First-principles data

* monoclinic BiSe₂ (bismuth diselenide) (space group C2/m): r2SCAN+rVV10 stiffness coefficient c11 65.0 GPa, stiffness coefficient c12 6.4 GPa, stiffness coefficient c13 4.9 GPa, stiffness coefficient c22 73.7 GPa, stiffness coefficient c23 36.0 GPa, stiffness coefficient c33 63.7 GPa
* monoclinic PdSeO₃ (palladium selenite) (space group P2₁/m): r2SCAN+rVV10 stiffness coefficient c11 51.1 GPa, stiffness coefficient c12 15.4 GPa, stiffness coefficient c13 18.1 GPa, stiffness coefficient c22 62.3 GPa, stiffness coefficient c23 29.0 GPa, stiffness coefficient c33 52.5 GPa
* Sr3N2 (space group R-3): r²SCAN stiffness coefficient c15 2.1 GPa
* TaCoSi (space group Pnma): r²SCAN stiffness coefficient c44 168 GPa, stiffness coefficient c55 160 GPa, stiffness coefficient c66 186 GPa
* rhombohedral IrMgO₆Zn₂ (space group R3): r²SCAN stiffness coefficient c15 -0.9 GPa
* monoclinic C₈H₁₄K₂O₁₂ (space group P2₁/c): r2SCAN+rVV10 stiffness coefficient c11 51.5 GPa, stiffness coefficient c12 9.5 GPa, stiffness coefficient c13 13.5 GPa, stiffness coefficient c22 37.6 GPa, stiffness coefficient c23 17.7 GPa, stiffness coefficient c33 30.5 GPa
* Sc4RhPd3 (space group P4/mmm): r²SCAN stiffness coefficient c11 164 GPa, stiffness coefficient c12 112 GPa, stiffness coefficient c13 108 GPa, stiffness coefficient c33 167 GPa, stiffness coefficient c44 47.5 GPa, stiffness coefficient c66 45.4 GPa
* orthorhombic AsBa₂Pd₈ (space group Amm2): r²SCAN stiffness coefficient c11 160 GPa, stiffness coefficient c12 65.0 GPa, stiffness coefficient c13 90.9 GPa, stiffness coefficient c22 135 GPa, stiffness coefficient c23 83.0 GPa, stiffness coefficient c33 147 GPa
* hexagonal Na3Bi (space group P63/mmc): r2SCAN+rVV10 stiffness coefficient c11 43.0 GPa, stiffness coefficient c12 14.0 GPa, stiffness coefficient c13 3.9 GPa, stiffness coefficient c33 47.0 GPa, stiffness coefficient c44 8.6 GPa
* monoclinic CuNi₂O₈P₂ (space group P2₁/c): r2SCAN+U stiffness coefficient c44 44.6 GPa, stiffness coefficient c55 41.9 GPa, stiffness coefficient c66 71.8 GPa, stiffness coefficient c15 7.0 GPa, stiffness coefficient c25 1.8 GPa, stiffness coefficient c35 1.6 GPa
* cubic CoPtSc₂ (space group Fm3̄m): r²SCAN stiffness coefficient c11 206 GPa, stiffness coefficient c12 87.9 GPa, stiffness coefficient c44 69.3 GPa
* trigonal GeNi₆Zr₂ (space group P3̄m1): r²SCAN stiffness coefficient c11 295 GPa, stiffness coefficient c12 127 GPa, stiffness coefficient c13 142 GPa, stiffness coefficient c33 268 GPa, stiffness coefficient c44 25.3 GPa, stiffness coefficient c14 33.8 GPa
* Cu4AuGa2 (space group Immm): r²SCAN stiffness coefficient c44 44.5 GPa, stiffness coefficient c55 53.3 GPa, stiffness coefficient c66 52.4 GPa
* rhombohedral BaSnO₃ (barium stannate) (space group R3̄): r²SCAN stiffness coefficient c11 198 GPa, stiffness coefficient c12 106 GPa, stiffness coefficient c13 60.6 GPa, stiffness coefficient c33 126 GPa, stiffness coefficient c44 36.8 GPa, stiffness coefficient c14 8.8 GPa
* orthorhombic Mg₂Rh₂Ti (space group Cmmm): r²SCAN (remark: elastically unstable) stiffness coefficient c44 -79.5 GPa, stiffness coefficient c55 51.5 GPa, stiffness coefficient c66 48.1 GPa
* monoclinic Se₂Sr (space group C2/c): r2SCAN+rVV10 stiffness coefficient c46 3.2 GPa
* Li2Mg[B6O7(OH)6]2·2H2O (space group P-1): r2SCAN+rVV10 stiffness coefficient c24 8.0 GPa, stiffness coefficient c25 0.7 GPa, stiffness coefficient c26 -5.0 GPa, stiffness coefficient c34 11.8 GPa, stiffness coefficient c35 10.5 GPa, stiffness coefficient c36 -7.7 GPa
* TlPbI3 (space group Cmcm): r2SCAN+rVV10 stiffness coefficient c11 34.0 GPa, stiffness coefficient c12 18.9 GPa, stiffness coefficient c13 15.1 GPa, stiffness coefficient c22 25.1 GPa, stiffness coefficient c23 16.9 GPa, stiffness coefficient c33 39.2 GPa
* trigonal As₂InZn₂ (space group P3̄m1): r²SCAN stiffness coefficient c11 107 GPa, stiffness coefficient c12 53.8 GPa, stiffness coefficient c13 32.4 GPa, stiffness coefficient c33 96.0 GPa, stiffness coefficient c44 17.5 GPa, stiffness coefficient c14 -5.5 GPa
* Ba6RhPt2Au (space group R3): r²SCAN stiffness coefficient c15 1.5 GPa
* monoclinic SiSnSr (space group C2/m): r²SCAN stiffness coefficient c46 2.5 GPa
* orthorhombic CoMn₅ (space group Cmmm): r²SCAN stiffness coefficient c44 103 GPa, stiffness coefficient c55 35.4 GPa, stiffness coefficient c66 106 GPa
* hexagonal Ca₂Pt (space group P6̄2m): r²SCAN stiffness coefficient c11 76.2 GPa, stiffness coefficient c12 43.6 GPa, stiffness coefficient c13 38.6 GPa, stiffness coefficient c33 68.6 GPa, stiffness coefficient c44 29.6 GPa
* monoclinic Ca₂CrN₂ (space group C2/m): r²SCAN stiffness coefficient c44 42.7 GPa, stiffness coefficient c55 56.1 GPa, stiffness coefficient c66 40.9 GPa, stiffness coefficient c15 13.7 GPa, stiffness coefficient c25 0.0 GPa, stiffness coefficient c35 11.6 GPa
* Y3Mg5 (space group Cmmm): r²SCAN stiffness coefficient c44 15.6 GPa, stiffness coefficient c55 46.9 GPa, stiffness coefficient c66 45.6 GPa
* rhombohedral ScBr₃ (scandium bromide) (space group R3̄): r2SCAN+rVV10 stiffness coefficient c15 -1.1 GPa
* BaHfGeO5 (space group C2/c): r²SCAN (remark: elastically unstable) stiffness coefficient c44 -22.4 GPa, stiffness coefficient c55 78.4 GPa, stiffness coefficient c66 46.1 GPa, stiffness coefficient c15 49.6 GPa, stiffness coefficient c25 5.5 GPa, stiffness coefficient c35 -22.4 GPa
* C6H6CdN10O2S (space group P-1): r2SCAN+rVV10 stiffness coefficient c44 6.4 GPa, stiffness coefficient c55 5.9 GPa, stiffness coefficient c66 9.4 GPa, stiffness coefficient c14 2.5 GPa, stiffness coefficient c15 -1.5 GPa, stiffness coefficient c16 -4.1 GPa
* triclinic N₂OZr₂ (space group P1): r²SCAN stiffness coefficient c45 6.5 GPa, stiffness coefficient c46 0.4 GPa, stiffness coefficient c56 0.3 GPa
* tetragonal AuNbPdTi (space group P4mm): r²SCAN stiffness coefficient c11 234 GPa, stiffness coefficient c12 163 GPa, stiffness coefficient c13 143 GPa, stiffness coefficient c33 244 GPa, stiffness coefficient c44 104 GPa, stiffness coefficient c66 103 GPa
* Ca3Rh (space group Pnma): r²SCAN stiffness coefficient c44 13.7 GPa, stiffness coefficient c55 22.4 GPa, stiffness coefficient c66 22.7 GPa
* orthorhombic CaPt₂Zn₅ (space group Immm): r²SCAN stiffness coefficient c11 83.1 GPa, stiffness coefficient c12 54.5 GPa, stiffness coefficient c13 65.2 GPa, stiffness coefficient c22 111 GPa, stiffness coefficient c23 70.0 GPa, stiffness coefficient c33 124 GPa